Formula & Space group & Case & Functional & Result & measured \\
\hline
InBiTeSe & R3m & 1 + 1 superlattice & r2SCAN & cell volume per atom 31.2 Å³ per atom & - \\
Sc$_2$Ti$_2$GaGe & P4mm & 1 + 1 superlattice & rSCAN & density of states within about 0.4 eV of the Fermi energy 0.660 states/eV per atom; electron spin polarization in an energy window around E$_F$ -3.04 %; largest local magnetic moment (spin contribution) 0.769 μ_B & - \\
MnGaB & C2/m & - & r2SCAN & density of states within about 0.4 eV of the Fermi energy 0.324 states/eV per atom & - \\
Hf$_2$CTe & R3m & - & r2SCAN & density ρ 11.76 g/cm3; nearest-neighbor distance averaged over all atoms 2.473 Å; lattice parameter a 3.504 Å; cell parameter along the c axis 19.78 Å; mean separation ⟨d⟩ between tellurium and its 6 closest neighbors 2.941 Å & - \\
FeNi4 & I4/m & - & PBEsol & lattice parameter a 5.502 Å; cell parameter along the c axis 3.480 Å; density ρ 9.161 g/cm3; nearest-neighbor distance averaged over all atoms 2.457 Å; mean separation ⟨d⟩ between nickel and its 12 closest neighbors 2.461 Å & Fe0.2Ni0.8 (alloy, fcc, Fm-3m): density 8.65 g/cm³ (298 K) \\
Hf4S2Se5Te & P3m1 & - & HSE06+D3(BJ) & computed bandgap energy 0.00 eV & - \\
ordered Al$_{0.5}$Ga$_{0.5}$ & Amm2 & 1 + 1 superlattice & SOGGA & cell volume per atom 17.2 Å³ per atom & - \\
ZrPtSSe$_3$ & Cm & - & rev-vdW-DF2 & electron effective mass 0.47 m₀ & - \\